When a neutral tellurium-on-gallium antisite defect (Te_Ga) in ordered In0.6Ga0.4Te (C2/m) (pure-element reservoirs, 30-atom supercell) is calculated with PET-OMat-S (machine-learned potential), the energy of formation is 0.5 eV.

When substitutional copper on the nickel site (Cu_Ni) in Al5IrNiRu3 (P4mm) (1 of 4 replaced) is calculated with r2SCAN+rVV10, the density of states within about 0.4 eV of the Fermi energy is 0.437 states/eV per atom.

We ran rev-vdW-DF2 on Nb substituting for Mo in Ti2WMoC3 (P1) (1 in 4) and found that its density of states within about 0.4 eV of the Fermi energy is 0.375 states/eV per atom.

When the (010) facet of ordered Sn0.25Ge0.75 (Imm2) (H-capped slab of thickness 13.7 Å) is calculated with r2SCAN+SOC (remark: doubtful: it includes the strain energy of another functional's geometry), the E_surf with the bulk solid and H2 molecules as reference states is 0.296 J/m2.

When a slab cut parallel to the (010) plane of Al2Cu2Ni (~7 Å slab cut parallel to {001} of the tetragonal parent structure, with In occupying the outermost Al sites) is calculated with SG4 (remark: doubtful), the density of states within about 0.2 eV of the Fermi energy is 0.429 states/eV per atom.

We ran DFT-LDA on Ca2SrTe3 (Immm) and found that its minimum optical phonon frequency ω_min at the Γ point (imaginary modes negative) is 65.41 1/cm.

When CaMg3 (P6_3/mmc) is calculated with PBEsol+D3(BJ), the computed Eg is 0.0 eV.

When the (100) surface of ScNbO4 (C2/m) (12.3 Å film) is calculated with MACE-MPA-0 (machine-learned potential), the γ_surf is 1.0 J/m2.

We ran PBEsol+DMFT on the (110) facet of Fe8Mn (I4/mmm) (11.8 Å thick film) and found that its largest persistent d-electron local moment in the paramagnet is 2.126 Bohr magnetons and its maximum short-time (τ = 0) d-shell moment is 2.588 Bohr magnetons.

When the (10-10) facet of CoPdSb2 (P-3m1) (17.1 Å thick film) is calculated with HISS (remark: doubtful: it includes the strain energy of another functional's geometry), the γ_surf is 1.0 J/m2.

When a two-dimensional (2D) nanosheet of GaInSTe (R3m) (2-layer slab) is calculated with optB88-vdW (remark: doubtful), the ionization potential (IP) is 6.2 eV.

We ran HSE06 hybrid DFT on the (101) facet of Ag3Pt2 (I4/mmm) (11.0 Å thick film) and found that its density of states within about 0.2 eV of the Fermi energy is 0.271 states/eV per atom.

We ran DFT (PBEsol) on substitutional zinc on the bismuth site (Zn_Bi) in Bi2O12S3 (C2/c) (1 of 4 replaced) and found that its ΔE_sub is 2.3 eV.

When the (001) facet of Ag2S (P2_12_12_1) (10.6 Å thick film) is calculated with HSE06 hybrid DFT, the computed Eg is 0.9 eV. Experimentally, bulk Ag2S (α, monoclinic) has a band gap of 1.0 eV (298 K, approximate value).

When Sb substituting for Ge in Zr5TaGe4 (P4/m) (1 in 12) is calculated with HSE06 hybrid DFT, the density of states within about 0.4 eV of the Fermi energy is 0.483 states/eV per atom.

When substitutional silver on the copper site (Ag_Cu) in infinite-layer CuO2Sr (P4/mmm) (1 of 8 replaced) is calculated with r2SCAN meta-GGA, the ΔE_sub is 1.1 eV.

When substitutional hydrogen on the oxygen site (H_O) in NbO (Pm-3m) (1 of 12 replaced) is calculated with DFT-LDA (remark: doubtful: it includes the strain energy of another functional's geometry), the ΔE_sub is 5.1 eV.

We ran HSE06 hybrid DFT on the (100) facet of Al2Co2Ni3 (C2/m) (11.2 Å thick film) (remark: doubtful: the cells may be in different spin or electronic states, so their differences needn't come from the stated change) and found that its net magnetization is 0.7 μB per atom.

When substitutional silicon on the phosphorus site (Si_P) (site 2 of 3) in As4Ga4In3P3 (Cm) (1 of 9 replaced) is calculated with DFT-LDA (remark: doubtful: it includes the strain energy of another functional's geometry), the ΔE_sub is 1.6 eV.

When Cs2ZnSnSe4 (I-42m) is calculated with HSE06 hybrid DFT, the ρ_calc is 4.781 g/cc, the average nearest-neighbor distance ⟨dNN⟩ is 2.785 Å, the lattice parameter along the a axis is 8.729 Å, the unit cell dimension c is 6.981 Å and the average distance between Se and its 2 nearest neighbours is 2.550 Å.

We ran vdW-DF-C09 on SnTi3 (Pm-3m) and found that its density of states within about 0.4 eV of the Fermi energy is 1.500 states/eV per atom.

When the (010) facet of AlAs2Ga2P (Imm2) (5.9 Å thick film) is calculated with r2SCAN meta-GGA, the computed lowest direct band-gap energy E_dir is 0.913 eV.

We ran PBEsol+D3 on the (100) facet of BaBiFMg (P4/nmm) (13.9 Å thick film) and found that its ionization potential (IP) is 2.9 eV.

We ran vdW-DF3-opt1 on the (001) facet of BiClF2 (Cmcm) (3.6 Å thick film) and found that its ionization potential (IP) is 8.2 eV.